We ran PET-MAD-S 1.6+D3(BJ) (machine-learned potential) on Ba7SrZn4S12 (Pm) and found that its polycrystalline transverse sound velocity is 2.523 km s⁻¹ and its θD from elastic constants is 281.7 K.
When a (110)-oriented η-AuSn4 surface (Ccce) (5.8 Å film) is calculated with DFT-PBE, the nearest-neighbor distance averaged over all atoms is 2.816 Å, the height difference between the highest and lowest nuclei in the film is 4.733 Å and the smallest interatomic separation is 2.793 Å.